{"compound": "LiIr3", "space_group": "#44", "method": "RPBE + Boltzmann transport", "remark": "the same calculation in r2SCAN missed its lab check", "phonon-limited resistivity at 295 K (along a) [μΩ cm]": 10.5, "phonon-limited resistivity at 295 K (along b) [μΩ cm]": 26.4, "phonon-limited resistivity at 295 K (along c) [μΩ cm]": 19.2, "phonon-limited resistivity at 295 K (averaged over directions) [μΩ cm]": 16.2}